Simulation summary

We ran DD-PBE0 on HSE06 geometries on the Ti_Si-Cl_C complex in 4H-SiC (P63mc) (4H polytype, charge -1, spin 1, on the quasi-cubic site of C and the quasi-cubic site of Si, about Cs symmetry, nucleus: Cl with 2 Si at 2.22 Å and 1 Ti at 2.37 Å, part of the defect, 2.37 Å from the atom with the most spin) (remark: the isotropic part lacks core polarization) and found that its isotropic part of the ³⁵Cl hyperfine interaction is -1.50 MHz and its A_aniso(³⁵Cl) (A∥ = A_iso + 2A_aniso) is 0.44 MHz.